Simulation summary

Formula, Space group, Theory, Formation energy per atom [eV/atom], experiment
Ba2Ca2As, C2/m, DFT-r2SCAN, -0.66, -
(NH4)2Te, Fm-3m, r2SCAN+D4, -0.31, -
CrVO4-type GaPO4, Cmcm, r2SCAN+D4, -2.33, "GaPO4 (trigonal, P3121): formation enthalpy -1413 kJ/mol"
ordered Zr0.75Ti0.25O2, I-42m, DFT-r2SCAN, -3.62, -
AgNb2S4, P3m1, rev-vdW-DF2, -0.98, -
Hg2AuSbF6, R3, r2SCAN+rVV10, -1.80, -
Pd5TlP3, Cmcm, DFT-r2SCAN, -0.37, -
YGaTe2, R-3m, r2SCAN+rVV10, -1.06, -
MoPoO4(SeO3), P3m1, r2SCAN+D4, -1.39, -
Lu3GaZr2F20, P1, DFT-r2SCAN, -3.98, -
NaSbBr2F2, Cmm2, DFT-r2SCAN, -1.79, -
ZnBe3I4Br4, C2, r2SCAN+rVV10, -0.88, -